First-principles data

SiZr₂ (No. 140), off-center Cl on the Zr site by RPBE + defect scattering theory (remark: not checked against measurements) → isotropic average of the dilute-limit defect resistivity per at.% 61.7 μΩ cm per at.%